tetragonal Ir2Nb3Pd (space group P4/mmm); r2SCAN meta-GGA; states at the Fermi level 0.79 per eV per atom
Mg6NiAg2 (space group P-62m); r2SCAN meta-GGA; states at the Fermi level 0.39 per eV per atom
TaMn2Pt9 (space group P4/mmm); r2SCAN meta-GGA; states at the Fermi level 0.71 per eV per atom
orthorhombic CoFeZr (space group Imma); r2SCAN meta-GGA; states at the Fermi level 0.73 per eV per atom
orthorhombic Ag2Ge4La3Pt2 (space group Immm); r2SCAN meta-GGA; states at the Fermi level 0.59 per eV per atom
La4CoSn8 (space group Pmm2); r2SCAN meta-GGA; states at the Fermi level 0.40 per eV per atom
trigonal CPSb2Ti4 (space group P-3m1); r2SCAN meta-GGA; states at the Fermi level 0.68 per eV per atom
orthorhombic RuSiTi (space group Pnma); r2SCAN meta-GGA; states at the Fermi level 0.22 per eV per atom